| Formula | Symmetry | Method | Formation energy [eV/atom] |
|---|---|---|---|
| Sr2FeAlO6 | P4/mmm, #123 | DFT (r2SCAN) | -2.60 |
| LaMo2SbO9 | C2/c, #15 | DFT (r2SCAN) | -2.39 |
| Zn15SnTa8N24 | P1, #1 | HSEsol | -0.58 |
| AlB2-type BaGa2 | P6/mmm, #191 | DFT (r2SCAN) | -0.58 |
| Cu2CdSiSe2S2 | C2 | DFT (r2SCAN) | -0.56 |
| SrSiF6 | R-3m, #166 | DFT (r2SCAN) | -3.81 |
| Fe4Ti2O9 | Cc, #9 | r²SCAN+U | -2.27 |
| Ba3V2O7 | I4/mmm, #139 | hybrid DFT (HSE06) | -2.82 |
| LaIrAs | I4_1md, #109 | DFT (PBEsol) | -1.01 |
| CaLa2S4 | I-42d, #122 | DFT (r2SCAN) | -2.49 |
| NaMgAs | P4/nmm, #129 | DFT (r2SCAN) | -0.79 |
| Cs2MgBr4 | Pnma | r²SCAN+rVV10 | -1.93 |